InGaZnO₄ (amorphous, low density, 5.24 g/cm³), Zn atom (bonded to 4 O; to 5 O without the defect; 2.55 Å from the defect) at an O vacancy holding one H (charge -1; as H on metal; the missing O was bonded to 2 In and 1 Zn; nearest metals In at 1.6 Å, In at 1.8 Å, Zn at 2.2 Å, Zn at 2.6 Å and In at 3.4 Å) by r²SCAN (remark: such values missed their lab check; a learned potential made the glass; metals trap two of the electrons, and in HSE06 such forms are almost never as stable as charge +1) -> quadrupole coupling C_Q of ⁶⁷Zn -21.0 MHz, field-gradient asymmetry η 0.39